rock salt columbium carbide in Fm-3m, H(i) / r2SCAN (remark: sensitive to the k-mesh) / Eb of one added H atom -1.69 eV
RuB (ruthenium monoboride) in I41md, H(i) / r2SCAN / Eb of one added H atom -0.66 eV / volume occupied by a single inserted H atom 2.7 Å^3 / change in the cell's net magnetic moment due to a single hydrogen interstitial 0.00 Bohr magnetons
TiCoAs in Pnma, H(i) / r2SCAN / Eb of one added H atom -0.58 eV / volume occupied by a single inserted H atom 2.1 Å^3 / change in the cell's net magnetic moment due to a single hydrogen interstitial 0.00 Bohr magnetons
Nd3Pt2 in R-3, interstitial H / r2SCAN (remark: 4f moments left out) / Eb of one added H atom 0.95 eV / volume occupied by a single inserted H atom -2.7 Å^3 / change in the cell's net magnetic moment due to a single hydrogen interstitial 0.00 Bohr magnetons